Computed values

Compound	Case	Functional	Remark	Change in ionisation energy from the bare film (from the bulk band edge, mean of both faces) [eV]
freestanding (100)-oriented film of rocksalt AlN (Fm-3m, 8 cation layers thick)	2×2 supercell, 2 HF adsorbed on each surface per 32 Å² cell	one-shot HSE06 on r2SCAN+rVV10 orbitals and geometries	not checked against measurements; it may have no barrier to the lower form; sensitive to the arrangement of H; only metastable	3.01
freestanding Hf0.5Zr0.5O2 membrane with (100) faces and 6 cation layers, derived from the polar oIII polymorph (Pca2_1)	1 HCl adsorbed for every 26 Å² of each face, alternately stacked Hf and Zr planes, polar direction parallel to c	r2SCAN+rVV10	not checked against measurements; the bare film is only metastable; sensitive to the arrangement of H	0.57